{"formula": "MoF3", "sg": "R-3c", "case": "600 K", "xc": "r2SCAN+U", "frequency below which heat is carried in 100 nm grains (50%) [cm-1]": 70, "frequency below which heat is carried in 100 nm grains (90%) [cm-1]": 280}